DFT results

Formula & Space group & Case & Method & Remark & Result \\
\hline
CaPtO3 & P6322 & - & HSE06 & - & length of lattice vector a 5.395 Å; lattice parameter c 5.460 Å; crystal density 6.832 g/cm3; mean distance to the closest neighbouring atom 2.092 Å \\
NbLaMg₂O₆ & No. 12 & - & MACE-MPA-0 (machine-learned potential) & - & mean atomic volume 13.9 Å³ per atom \\
CH₃N₃O₂Se & No. 2 & - & PET-OMat-S+D3(BJ) (machine-learned potential) & - & lowest ω_opt(Γ) (< 0 if imaginary) 50.69 cm⁻¹ \\
Li₃La₃Sb₄ & No. 220 & - & PET-OMat-S (machine-learned potential) & - & VRH shear modulus G 31.01 GPa; Young's modulus (Voigt–Reuss–Hill average) 76.36 GPa; C11 87.32 GPa; C12 27.36 GPa; C44 31.72 GPa; Poisson's ratio (Voigt–Reuss–Hill average) 0.231 \\
ZrIr3Ge4 & Pm & - & MACE-MPA-0 (machine-learned potential) & - & mean atomic volume 17.0 Å³ per atom \\
In₃Co₂ & No. 164 & - & r²SCAN & doubtful & bulk elastic modulus 96 GPa \\
Ga₂In₂AsSb₃ & No. 99 & - & r²SCAN & - & reflectance at 589 nm 76.63 %; index of refraction at 589 nm 2.765; imaginary part of the refractive index at 589 nm 5.757; index of refraction at 193 nm 0.936; imaginary part of the refractive index at 193 nm 2.210 \\
TiZnBr₆ & No. 225 & - & PET-MAD-S 1.6 (machine-learned potential) & - & mean atomic volume 33.2 Å³ per atom \\
NbW2AlC2 & P63/mmc & - & HSE06 & doubtful: it includes the strain energy of another functional's geometry & E_form -0.24 eV per atom \\
Ta₂TiNb₂C₅ & No. 160 & - & rMS-RPBEl & - & theoretical band gap 0.00 eV \\
wurtzite CdTe & P63mc & +3.6% shear strain between [11-20] and [1-100] & PET-OMat-S (machine-learned potential) & - & strain energy Es 1.759 meV per atom; shear stress component 0.424 GPa \\
AlIn₃NP₃ & No. 156 & - & MACE-MPA-0 (machine-learned potential) & - & mean atomic volume 22.0 Å³ per atom \\
Mg3Zn4Si2 & P-62m & - & HSE06 & - & E_form -0.04 eV per atom \\
Mo₃W₂V₂ & No. 12 & -2.25% biaxial strain in the (001) plane & PBEsol & - & mean atomic volume 14.4 Å³ per atom \\
Ruddlesden-Popper SnSr₂O₄ & No. 139 & - & PBEsol & - & average electron effective mass 0.35 m_e \\
ordered HgSe₀.₇₅S₀.₂₅ & No. 9 & - & MVS & - & strong-absorption onset (α = 10 μm⁻¹) 2.871 eV; index of refraction at 589 nm 2.975; imaginary part of the refractive index at 589 nm 0.060; index of refraction at 193 nm 1.629; imaginary part of the refractive index at 193 nm 1.918 \\
IrCoCu2Al6 & P3m1 & +2.25% shear strain between [0001] and [1-100] & r²SCAN & - & DOS within ~0.2 eV of EF 0.232 states/eV per atom; strain energy Es 2.055 meV per atom; shear stress component 1.986 GPa \\
Be₂Mg₃Se₂Te₃ & No. 44 & - & PBEsol & - & bulk elastic modulus 49 GPa \\
InPt₆Pd₂ & No. 44 & +2.25% biaxial strain in the (100) plane & BLYP & - & theoretical band gap 0.00 eV \\
Ba₃Sb₂P₄ & No. 15 & - & r²SCAN & - & average electron effective mass 0.48 m_e \\
Ni₃Pd₇ & No. 12 & - & N12 & - & mean atomic volume 13.6 Å³ per atom \\
Hg4Se3Te & R3m & on the lattice of Cd4Se3Te & r²SCAN & - & mean distance to the closest neighbouring atom 2.680 Å; average distance from the Hg site to its 4 nearest neighbors 2.707 Å \\
C₅H₄As₂O₃Se₂ & No. 2 & at 2 GPa & GW (G0W0@r2SCAN) & - & theoretical direct gap Eg,dir 2.781 eV \\
C₅₀H₆₀N₄S₂ & No. 2 & at 2 GPa & rVV10 & doubtful: the cell isn't fully relaxed & lowest ω_opt(Γ) (< 0 if imaginary) 35.04 cm⁻¹ \\